Calculated properties

compound; space group; functional; result
LiPd6In8; R-3; r2SCAN, with independent particles; "film's extinction coefficient k at 365 nm 2.71; film's refractive index n at 365 nm 1.51"
RuGa2; Fddd; r2SCAN; "lattice thermal conductivity in its best direction at 300 K by the Boltzmann equation in r2SCAN 10.39 W/(m K); rise in the lattice thermal conductivity in r2SCAN at 300 K with one isotope of each element 2.8 %"